According to PBEsol, LiLuSTe [No. 156] has a calculated direct gap Eg,dir of 2.523 eV.